We ran HISS + transition-state theory with r²SCAN prefactors on a-Ga2O3 with interstitial H (180-atom sample no. 3) (remark: a learned potential made the glass; the activation energy is too high, to judge by measurements) and found that its log₁₀(D / cm² s⁻¹) in charge state +1 at 100 °C is -16.6, its log₁₀(D / cm² s⁻¹) in charge state +1 at 200 °C is -13.5, its log₁₀(D / cm² s⁻¹) in charge state +1 at 300 °C is -11.5 and its log₁₀(D / cm² s⁻¹) in charge state +1 at 400 °C is -10.1.